Simulation summary

## orthorhombic HfO2 (Pca21), Y-vacancy pair (Y_Hf–V_O), ground-state configuration in each charge state
DD-r2SCAN results
remark: not checked against measurements
relaxation volume for q = -1, EF at the VBM: 5.0 Å^3
ΔV_rel (q = -1, EF = EC): 3.2 Å^3
gradient of formation energy against tensile biaxial strain, (001) plane, charge -1, p-type limit (EF at VBM): -113 meV/%
rate of change of formation energy with axial tensile strain, stress applied along [100] only, charge -1, electron chemical potential at the valence band maximum: -6 meV/%

## gaseous BCl2(OEt), name: dichloro(ethoxy)borane
binary-encounter-Bethe (BEB) theory on G0W0 levels//ωB97X-D3(BJ) results
remark: not checked against measurements
electron-impact ionization rate constant (Maxwellian EEDF, Te = 2 eV): 1.9e-16 m³/s
electron-impact ionization rate constant (Maxwellian EEDF, Te = 3 eV): 2.1e-15 m³/s
electron-impact ionization rate constant (Maxwellian EEDF, Te = 5 eV): 1.7e-14 m³/s
electron-impact ionization rate constant (Maxwellian EEDF, Te = 10 eV): 9.7e-14 m³/s

## hexagonal VN (P-6m2), vacancy-mediated migration of Pd, replacing vanadium, with a vanadium-site vacancy as its partner
optB86b-vdW on r2SCAN geometries results
remark: the same calculation in r2SCAN missed its lab check; a structure wasn't relaxed in its final electronic state
diffusion activation energy at constant vacancy concentration: 2.34 eV

## monoclinic ZrO2, As replacing O, at the O site with 4 Zr neighbors (average distance 2.21 Å), spin moment 0 μB in the +5 charge state and 1 μB in the +4 charge state, with the +5 charge state in a metastable structure
HSE06 + one-dimensional multiphonon theory results
remark: it has rearranged away from the named sites; one charge is never the lowest (negative U); an unsure charge correction; the carrier changes its orbital on the way; one vibration describes it poorly; the host also self-traps holes; the repulsion is overstated; such values missed their lab check badly, and real capture can be far faster
σp (direct multiphonon, 300 K, q = +4): 1.1e-22 cm²
σp (direct multiphonon, 450 K, q = +4): 1.5e-21 cm²
direct multiphonon rate coefficient for hole capture at T = 300 K into the defect with initial charge q = +4: 7e-16 cm³/s
Ea of the hole-capture cross-section σp(T) around 300 K (initial charge state q = +4): 0.18 eV

## alpha-Al2O3 (R-3c), C on O's site next to Zn on Al's site, charge 0, spin 1/2, about C1 symmetry, nucleus: Zn with 4 O at 1.93 to 2.11 Å, part of the defect, 2.46 Å from the atom with the most spin
r2SCAN on HSE06 geometries results
remark: this charge is never the stable one
eQV_zz/h (⁶⁷Zn): 19.7 MHz
atomic spin population (Voronoi partitioning): 0.035 electrons

## amorphous In-Zn oxide (In:Zn = 5:1), O atom (bonded to 2 In and 2 Zn; 2.71 Å from the defect) at interstitial H (charge +1; as a hydroxyl; nearest metals In at 2.4 Å, In at 2.6 Å, Zn at 2.8 Å, In at 2.8 Å and In at 2.8 Å)
r2SCAN results
remark: such values missed their lab check; a learned potential made the glass; the sign means little, as η is near 1
C_Q(¹⁷O): 3.51 MHz
quadrupolar asymmetry: 0.99

## an O vacancy with added NH near the interface of amorphous La2O3 on amorphous SiO2, 0.5 Å into the amorphous La2O3 from interface 1
HSE06 results
remark: one site in one model
net magnetic moment (spin only) in charge state 0: 0.00 μ_B

## a single Co adatom on Ta(110) with Mn in a quarter of its top layer
RPBE results
remark: the same calculation in r2SCAN+rVV10 missed its lab check on metal adatoms; a lower site may have been missed; the adatom is partly embedded, or the surface buckles under it; functionals disagree on its spin; the clean slab's structure differs between functionals; the added element's arrangement is assumed
E_ads (vs. isolated atom, negative = bound): -4.345 eV

## HCOOH* → CHOH* + O* on Ru(0001) with 3.1 Me-amd per nm², 1.59 nm² cell, Me-amd: N,N'-dimethylacetamidinate
optB88-vdW//rev-vdW-DF2 results
remark: not checked against measurements; an adsorbed state may be short-lived
reaction energy E_rxn, non-interacting separate adsorbates: -0.52 eV

## uncoated beta-Ga2O3(010), ordered monolayer of the amine C10H6F17N (R-NH2 → RNH2*, R = 1H,1H,2H,2H-perfluorodecyl), packing density 2.91 molecules/nm², 2 per supercell
rev-vdW-DF2 results
remark: this kind of calculation missed its lab check; such changes were mostly too negative
WF shift vs. uncoated substrate (flat-band vacuum-level step): -1.35 eV

## cubic Cu (Fm-3m), (111) cleavage through a layer of substitutional Bi on Cu sites, Bi coverage 2.01 atoms nm⁻² or 1 per 9 primitive 1×1 cells, no net cell charge, cleavage through a 2.06 Å interlayer gap
r2SCAN results
ideal work of separation (rigid, fully separated): 2.557 J/m2

## normal Ge–Ge bond close to the interface between a nitrided GeO2 film and a (001)-oriented Ge substrate, 0.1 Å into the amorphous GeO2 from interface 2, at a site bonded to 3 Ge + 1 O, Fermi level at the VBM of Ge
HSE06 results
remark: one site in one model; not checked against measurements
formation energy for charge 0 with the neutral as-built site as zero: 0.00 eV
formation energy for charge -2 with the neutral as-built site as zero: 2.51 eV

## pristine GaN(10-10), C atom (in C4H13N2Si; bonded to 3 H and N; C-N 1.49 Å; one of 2 alike) of reacted SiH(NMe2)3 (split into C4H13N2Si (on Ga and N) and C2H6N (on Ga)), 1.01 nm⁻² coverage
HSE06 ΔSCF on r2SCAN+rVV10 geometries results
remark: its lab check passed, but had no case like this; other products may be lower
C 1s binding energy (referenced to the vacuum level of the adsorbate-free surface, calibrated to one measured line): 291.05 eV

## splitting of Si(OSiH3)(OH)F-OSiH3 (model cluster for SiO2) at its Si–O bond by the HF2⁻ anion together with the NH4⁺ cation in aqueous medium, microsolvated by 3 additional H2O, c(preassociated etchant) = 1 mol/L, associative path
ωB97M-V/C-PCM//B3LYP-D4 results
remark: this method missed its lab check
free energy of the pre-reaction complex with respect to the isolated reactants at 25 °C: 30.4 kJ mol⁻¹
free energy of intermediate 1 (adduct) at 25 °C with respect to the separated reactants: 20.9 kJ mol⁻¹
Gibbs energy ΔG of the 2nd intermediate (addition complex) relative to the infinitely separated reactants at 25 °C: 30.4 kJ mol⁻¹
ΔG‡ for Si-O bond cleavage via TS3 measured from the separated reactants at 25 °C: 42.5 kJ mol⁻¹
relative Gibbs energy of the post-reaction complex (25 °C, separated reactants as zero): 8.2 kJ mol⁻¹

## cubic Al3Sc (Pm-3m), vacancy-mediated migration of Cd, Al-site substitutional–vacancy pair, vacancy also on the Al site
r2SCAN results
remark: this method missed its lab check
diffusion activation energy at constant vacancy concentration: 1.05 eV

## Ir(CH2CHCH2)3 adsorbed on Ir(111) precovered with 5.6 NH per nm², 1.61 nm² cell
rev-vdW-DF2 results
remark: this method missed its lab check on clean surfaces; the layer has a lower arrangement that the search missed; the search may have missed a lower arrangement of the layer; it binds differently on the clean surface
change in E_ads with respect to the pristine surface (positive = less strongly bound): 0.58 eV